PBE0-D3(BJ)//ωB97X-D3(BJ) gives gaseous HfF4(thf) (name: tetrafluoro(tetrahydrofuran)hafnium) (remark: not checked against measurements) a vertical ionization energy of 10.96 eV and an adiabatic ionization energy (the cation is in loosely held pieces) of 9.75 eV. PBE0-D3(BJ)//ωB97X-D3(BJ) gives gaseous NbCl4(NHMe) (name: tetrachloro(methylamido)niobium) (remark: not checked against measurements) a vertical ionization energy of 9.81 eV, a vertical electron affinity of 2.42 eV, an adiabatic electron affinity of 2.78 eV and an anion vertical detachment energy of 3.02 eV. B2GP-PLYP-D3(BJ)//ωB97X-D3(BJ) gives gaseous SnS (name: tin monosulfide) (remark: not checked against measurements) a vertical ionization energy of 9.48 eV, an adiabatic ionization energy of 9.17 eV, a vertical electron affinity of 0.73 eV, an adiabatic electron affinity of 0.88 eV and an anion vertical detachment energy of 0.90 eV. B2GP-PLYP-D3(BJ)//ωB97X-D3(BJ) predicts that gaseous Ir(hfac)(CO)2 (name: dicarbonyl(hexafluoroacetylacetonato)iridium) (remark: not checked against measurements) has a vertical ionization energy of 9.25 eV, an adiabatic ionization energy of 9.08 eV, a vertical electron affinity of 1.58 eV, an adiabatic electron affinity of 2.05 eV and an anion vertical detachment energy of 2.30 eV. B2GP-PLYP-D3(BJ)//ωB97X-D3(BJ) gives gaseous MoF4 (name: molybdenum tetrafluoride) (remark: not checked against measurements) a vertical ionization energy of 9.91 eV, an adiabatic ionization energy of 9.46 eV, a vertical electron affinity of 0.32 eV, an adiabatic electron affinity of 2.40 eV and an anion vertical detachment energy of 3.75 eV. B2GP-PLYP-D3(BJ)//ωB97X-D3(BJ) predicts that gaseous WHF3 (name: trifluorohydridotungsten) (remark: not checked against measurements) has a vertical ionization energy of 9.00 eV, an adiabatic ionization energy of 8.59 eV and a vertical electron affinity of 0.20 eV. r²SCAN-D4//ωB97X-D3(BJ) predicts that gaseous ZnMeI (name: iodo(methyl)zinc) (remark: this method's mean absolute error is over its lab check's limit) has a vertical ionization energy of 9.47 eV. r²SCAN-D4//ωB97X-D3(BJ) gives gaseous PH2(NCO) (name: (isocyanato)phosphine) (remark: not checked against measurements) a vertical ionization energy of 9.65 eV, an adiabatic ionization energy of 9.11 eV, an adiabatic electron affinity (the anion is in loosely held pieces) of 0.39 eV and an anion vertical detachment energy (the anion is in loosely held pieces) of 2.67 eV. CCSD(T)//ωB97X-D3(BJ) gives gaseous GaH2 (name: gallium dihydride) (remark: not checked against measurements) a vertical ionization energy of 7.92 eV, an adiabatic ionization energy of 7.00 eV, a vertical electron affinity of 0.77 eV, an adiabatic electron affinity of 1.19 eV and an anion vertical detachment energy of 1.55 eV. PBE0-D3(BJ)//ωB97X-D3(BJ) predicts that gaseous SiMe2I2 (name: diiododimethylsilane) (remark: not checked against measurements) has a vertical ionization energy of 8.92 eV, an adiabatic ionization energy (the cation is rearranged) of 8.66 eV, an adiabatic electron affinity of 0.83 eV and an anion vertical detachment energy of 2.22 eV. B2GP-PLYP-D3(BJ)//ωB97X-D3(BJ) predicts that gaseous Mo(NtBu)H (name: (tert-butylimido)hydridomolybdenum) (remark: not checked against measurements; spin-contaminated) has a vertical ionization energy of 7.56 eV, an adiabatic ionization energy of 6.44 eV and a vertical electron affinity of 0.70 eV. ωB97M-V//ωB97X-D3(BJ) gives gaseous SiMe3(NEt2) (name: (diethylamino)trimethylsilane) (remark: not checked against measurements) a vertical ionization energy of 7.77 eV and an adiabatic ionization energy of 7.38 eV. PBE0-D3(BJ)//ωB97X-D3(BJ) gives gaseous Sn(OMe)4 (name: tetramethoxotin) (remark: not checked against measurements) a vertical ionization energy of 9.61 eV, an adiabatic ionization energy of 9.10 eV, an adiabatic electron affinity of 1.19 eV and an anion vertical detachment energy of 2.52 eV. r²SCAN-D4//ωB97X-D3(BJ) gives gaseous BiCl2 (name: bismuth dichloride) (remark: not checked against measurements) a vertical ionization energy of 8.37 eV, an adiabatic ionization energy of 8.35 eV, a vertical electron affinity of 1.82 eV, an adiabatic electron affinity of 2.41 eV and an anion vertical detachment energy of 3.36 eV. ωB97M-V//ωB97X-D3(BJ) gives gaseous OsS2 (name: osmium disulfide) (remark: not checked against measurements; spin-contaminated) a vertical ionization energy of 8.83 eV. B2GP-PLYP-D3(BJ)//ωB97X-D3(BJ) gives gaseous InH(NEt2) (name: (diethylamido)hydridoindium) (remark: not checked against measurements) a vertical ionization energy of 7.32 eV, an adiabatic ionization energy of 5.97 eV, a vertical electron affinity of 1.05 eV, an adiabatic electron affinity of 1.62 eV and an anion vertical detachment energy of 1.93 eV. PBE0-D3(BJ)//ωB97X-D3(BJ) gives gaseous Mo(OH)4 (name: tetrahydroxomolybdenum) (remark: not checked against measurements) a vertical ionization energy of 7.94 eV and an adiabatic ionization energy of 7.01 eV. r²SCAN-D4//ωB97X-D3(BJ) predicts that gaseous ZrF4(OMe2) (name: (dimethyl ether)tetrafluorozirconium) (remark: not checked against measurements) has a vertical ionization energy of 11.11 eV and an adiabatic ionization energy (the cation is in loosely held pieces) of 10.01 eV. ωB97M-V//ωB97X-D3(BJ) predicts that gaseous MgI(OH) (name: hydroxoiodomagnesium) (remark: not checked against measurements) has a vertical ionization energy of 9.71 eV, an adiabatic ionization energy of 9.44 eV, a vertical electron affinity of 0.18 eV, an adiabatic electron affinity of 0.73 eV and an anion vertical detachment energy of 1.54 eV. r²SCAN-D4//ωB97X-D3(BJ) predicts that gaseous PH2Cl (name: chlorophosphine) (remark: this method's mean absolute error is over its lab check's limit) has a vertical ionization energy of 10.01 eV. r²SCAN-D4//ωB97X-D3(BJ) gives gaseous InMe2(NH2) (name: amidodimethylindium) (remark: not checked against measurements) a vertical ionization energy of 8.63 eV, an adiabatic ionization energy of 7.86 eV, an adiabatic electron affinity of 0.33 eV and an anion vertical detachment energy of 0.94 eV. r²SCAN-D4//ωB97X-D3(BJ) gives gaseous GeF4(thf) (name: tetrafluoro(tetrahydrofuran)germanium) (remark: not checked against measurements) a vertical ionization energy of 10.78 eV, an adiabatic ionization energy (the cation is in loosely held pieces) of 9.37 eV, an adiabatic electron affinity (the anion is in loosely held pieces) of 1.28 eV and an anion vertical detachment energy (the anion is in loosely held pieces) of 3.80 eV. ωB97M-V//ωB97X-D3(BJ) predicts that gaseous TiCpBr3 (name: tribromo(cyclopentadienyl)titanium) (remark: not checked against measurements) has a vertical ionization energy of 9.41 eV, an adiabatic ionization energy of 9.24 eV, a vertical electron affinity of 2.14 eV, an adiabatic electron affinity of 2.64 eV and an anion vertical detachment energy of 2.89 eV. B2GP-PLYP-D3(BJ)//ωB97X-D3(BJ) predicts that gaseous SiFClBr (name: bromochlorofluorosilyl radical) (remark: not checked against measurements) has a vertical ionization energy of 9.29 eV, a vertical electron affinity of 1.83 eV, an adiabatic electron affinity of 2.82 eV and an anion vertical detachment energy of 3.64 eV.